Calculated properties

| formula | system | functional | remark | ΔE_des of the etch product [eV] |
|---|---|---|---|---|
| fluorinated m-HfO2(-111) with 18.3 F/nm² | reaction Hf(NMe2)3* + F* → Hf vacancy + HfF(NMe2)3(g) at a top Hf atom (originally bonded to already come out onto the surface, 6.3 Å from its site, and has 6 F), with surface reconstruction, 1.31 nm² surface cell | r²SCAN+rVV10 | not checked against measurements; the surface has many rebuilt forms, and lower ones may exist; the surface is metastable, as it has a lower form | 3.09 |
| β-ZrF4(100) | reaction Zr(acac)2* + 2 F* → Zr vacancy + ZrF2(acac)2(g) at a top Zr atom (originally bonded to 6 F), 1.54 nm² cell | HSE06-D3(BJ)//r²SCAN+rVV10 | not checked against measurements; crowded by its periodic images | 4.14 |